When the reaction N₂H₄* + Cl* → NH₂NH* + HCl* on Mo(321) precovered with 7.2 Cl per nm² (supercell area of 1.11 nm²) is calculated with harmonic transition-state theory on RPBE//rev-vdW-DF2 (remark: the barrier may be too high, as the path starts above the reactants' lowest state), the log10 k_fwd (s⁻¹ per site, unit coverages) at 200 °C is -2.2, the log10 k_fwd (s⁻¹ per site, unit coverages) at 300 °C is 0.6, the log10 k_fwd (s⁻¹ per site, unit coverages) at 400 °C is 2.6 and the 300 °C reverse rate constant per site at unit coverages, log10(k/s⁻¹) is 9.1.

We ran r2SCAN on an O atom (bonded to 1 In and 3 Ga; 4.00 Å from the defect) at an O vacancy (charge +2; the missing O was bonded to 2 In and 2 Ga; nearest metals Ga at 2.2 Å, In at 2.4 Å, In at 2.5 Å, Ga at 3.0 Å and Ga at 3.3 Å) in amorphous In-Ga-Zn oxide (In:Ga:Zn = 2:3:1) (remark: such values missed their lab check; a learned potential made the glass) and found that its oxygen-17 quadrupolar coupling C_Q is 2.83 MHz and its electric field gradient asymmetry parameter is 0.79.

We ran LAK on r²SCAN geometries on InAs (space group F-43m) doped with 5.6×10²⁰ cm⁻³ Ti occupying 3.12% of the In sublattice (neutral dopant superlattice, lattice fixed at the undoped r2SCAN+rVV10 value, -42m site, without SOC) (remark: not checked against measurements; another form is close in energy, and other methods may prefer it) and found that its calculated mean in-gap impurity-band position ⟨E_IB⟩ − E_VBM (majority spin) is 0.49 eV, its calculated lowest energy of the dopant-induced majority-spin band in the gap, referenced to the top of the valence band is 0.47 eV, its calculated in-gap IB maximum, E_max − E_v (majority spin) is 0.54 eV, its occupancy of the majority-spin in-gap impurity band is 100 %, its proportion of the impurity-induced majority-spin gap states residing on titanium is 77 % and its total projected weight on Ti's neighbors of the in-gap impurity states in the majority spin channel is 4 %.

When W substituting for Hf complexed with Al substituting for Zr in hafnium zirconate (space group Pc, no. 7) (polar orthorhombic phase, Hf and Zr in alternate (001) planes, charge -3, spin 1, about C1 symmetry, nucleus: W with 6 O at 2.09 to 2.26 Å and 1 Zr at 2.77 Å, part of the defect and with the most spin) is calculated with DD-PBE0 on HSE06 geometries (remark: transition-metal guests' couplings missed their lab check; much of the isotropic part may be the PAW potential's error; the PAW potential made test molecules' isotropic parts too large; the orbital term is left out, and may be large; the isotropic part lacks core polarization), the A_iso(¹⁸³W) is -187 MHz.

We ran rev-vdW-DF2 on CH₃CHCH₂ adsorbed on Si-terminated IrSi(011) (axes b < a < c) precovered with 5.1 Cl per nm² (supercell area of 1.57 nm²) and found that its net atoms-in-molecules (AIM) charge of the adsorbate is -0.60 e, its ΔWF on adsorption is -0.27 eV and its highest harmonic wavenumber of the adsorbate is 3026 1/cm.

We ran r2SCAN on an O vacancy with 2 neighboring O replaced by 2 N, near the a-SiO₂/a-InGaZnO₄ interface (a-InGaZnO₄ side of interface 1, d = 6.4 Å) (remark: one site in one model; a metastable level in HSE06; the glass itself may hold the carrier; a nearby site is lower; a lower state of another sort isn't counted; includes a wider rearrangement of the stack; the same calculation in HSE06 missed its lab check) and found that its (+3/+2) charge transition level above the a-InGaZnO₄ VBM is 0.86 eV.

We ran LAK on r²SCAN geometries on an O atom (bonded to 3 In and 1 Ga; 2.46 Å from the defect) at interstitial H (charge -1; as H on metal; nearest metals In at 1.7 Å, In at 2.0 Å, In at 3.0 Å, In at 3.3 Å and In at 3.4 Å) in amorphous In-Ga-O with In:Ga = 3:1 (remark: such values missed their lab check; a learned potential made the glass; usually not the lowest form at this charge) and found that its oxygen-17 quadrupolar coupling C_Q is -1.92 MHz.

We ran r²SCAN+rVV10 on SiH₂Cl₂ on clean amorphous Al₂O₃ (0.90 intact molecules per nm²) (remark: one small patch, and a learned potential made the glass; at best metastable, as a reacted form is lower in r2SCAN+rVV10) and found that its shortest Cl_ads–Al_surf bond distance is 2.48 angstrom, its largest Si-Cl bond length change upon adsorption is 0.069 angstrom and its largest Si-H bond length change upon adsorption is -0.008 angstrom.

When Mo(PF₃)* → Mo* + PF₃* on the Si-terminated (110) surface of Mo₅Si₃ is calculated with RPBE//rev-vdW-DF2 (remark: a ligand is bound by another atom than usual), the forward activation barrier from the adsorbed reactant is 1.10 eV.

When a surface O atom (bonded to 2 In, and to Hf of the adsorbate; 0.8 Å below the adsorbate-free surface's top heavy atom) beside reacted HfCl4 (split into Cl3Hf (on In and O) and Cl (on In)) on hydroxyl-terminated bixbyite In₂O₃(111) with 3.4 bridging OH groups per square nanometer (0.56 nm⁻² coverage) is calculated with r²SCAN+rVV10 (remark: other products may be lower), the minimum O–In bond length is 2.20 angstrom, the largest bonded O–In distance is 2.23 angstrom and the d(O–Hf_ads) is 2.06 angstrom.

When the reaction Rh(MeCp)(chd)(g) + 12 H2O(g) → Rh(s) + C6H6(g) + 6 CO2(g) + 33/2 H2(g) (chd: 1,3-cyclohexadiene) is calculated with ωB97M(2) with measured sublimation enthalpies (remark: the same calculation in ωB97M-V missed its lab check), the ΔH(298 K) of reaction is 4.57 eV.

When the gas-phase reaction Ru(EtCp)(dmpd) + Si(NH2)4 → Ru(dmpd)(NH2) + Si(NH2)3(cyclo[C(CH2CH3)CHCHCHCH]) (second reactant: a molecular model of an amino group; surface modeled: silicon nitride; dmpd: 2,4-dimethylpentadienyl) is calculated with ωB97X-D3(BJ) (remark: another of the model's groups binds in the highest saddle, which may lie too low), the singlet TS entropy with respect to the isolated reactants (step 1 of 2, 298 K, 1 bar) is -231.1 J/(mol K) and the zero-point vibrational energy (ZPVE) of the transition state relative to the separated reactants for singlet step 1 of 2 is 15.3 kJ/mol.